Calculated properties

Compound & Theory & Remark & Energy of substitutional C relative to the lowest-energy C configuration there [eV] & Energy difference between interstitial C and the most stable state of C there [eV] \\
\hline
C diffusion along the Σ5 (001) twist GB in fcc Cu & GGA-PBEsol & the same calculation in r2SCAN missed its lab check & 0.85 & 0.00 \\